First-principles data

Formula & Space group & Case & Method & Remark & ¹⁷O isotropic hyperfine coupling constant [MHz] & ¹⁷O dipolar hyperfine coupling T (A∥ = a_iso + 2T) [MHz] \\
\hline
wurtzite ZnO & P63mc & Tc on Zn's site, charge +1, spin 2, about Cs symmetry, nucleus: O with 3 Zn at 1.99 to 2.01 Å and 1 Tc at 2.10 Å, 2.1 Å from the atom with the most spin & r2SCAN on HSE06 geometries & in a test radical the isotropic part was over 25% off the all-electron value & -1.34 & 1.36 \\